DFT results

TiSi2 (space group Cmcm), dissolved Ru, rich limits set by the pure elements or spontaneous vacancies, ignoring other compounds by optB86b-vdW on r²SCAN geometries (remark: the same calculation in r2SCAN missed its lab check; this route is in doubt) => activation energy for Ti-vacancy-mediated diffusion at equilibrium under Ti-rich conditions, referenced to the most stable site 9.60 eV, equilibrium activation energy Q for diffusion via Ti vacancies in the Si-rich limit, measured from its lowest-energy site 5.36 eV